Simulation summary

Formula	Case	Theory	Remark	Adlayer thickness from the outermost atom of the uncoated surface to that of the adsorbates, disregarding hydrogen [Å]
bare Cu2O(111)	ordered monolayer of the phosphonic acid C4H11O3P (R-PO(OH)2 → RPO3H* + H*, R = butyl, H* on a surface anion), 4.84 molecules per nm², 3 per cell	rev-vdW-DF2	this kind of calculation missed its lab check; a non-stoichiometric surface may be more stable; not every molecule is bonded to the surface; protons moved, so the layer isn't quite the equation's product; includes a rearrangement of the surface	7.7
SiO2(101) (α-cristobalite, 4.9 single Si-OH/nm²)	ordered monolayer of the aminosilane C10H16F9NSi (O-H* + R-SiMe2(NMe2) → O-SiMe2R* + HNMe2, R = 1H,1H,2H,2H-perfluorohexyl), surface density 2.45 molecules per nm², 2 in each cell	rev-vdW-DF2	this kind of calculation missed its lab check	8.1
bare W(110)	ordered monolayer of the carboxylic acid C12H24O3 (R-COOH → RCOO* + ½ H2, R = 11-hydroxyundecyl), 4.72 molecules per nm², 1 per cell	rev-vdW-DF2	this kind of calculation missed its lab check	15.3
bare wurtzite ZnO(10-10)	ordered monolayer of the thiol C4H10S (R-SH → RS* + H*, R = butyl, H* on a surface anion), surface density 2.98 molecules per nm², 1 in each cell	rev-vdW-DF2	this kind of calculation missed its lab check	3.4
bare anatase TiO2(101)	ordered monolayer of the carboxylic acid C3H6O2 (R-COOH → RCOO* + H*, R = ethyl, H* on a surface anion), 2.58 molecules per nm², 1 per cell	rev-vdW-DF2	this kind of calculation missed its lab check	3.1
bare monoclinic HfO2(-111)	ordered monolayer of the amine C12H27N (R-NH2 → RNH2*, R = dodecyl), 2.29 molecules per nm², 1 per cell	rev-vdW-DF2	this kind of calculation missed its lab check	7.2
clean α-Al2O3(0001) surface	ordered monolayer of the thiol C11H24S (R-SH → RS* + H*, R = undecyl, H* on a surface anion), surface density 5.11 molecules per nm², 1 in each cell	rev-vdW-DF2	this kind of calculation missed its lab check	15.1
clean Cu(111) single-crystal surface	ordered monolayer of the phosphonic acid C11H26NO3P (R-PO(OH)2 → RPO3H* + ½ H2, R = 11-aminoundecyl), surface density 5.21 molecules per nm², 2 in each cell	rev-vdW-DF2	this kind of calculation missed its lab check	16.4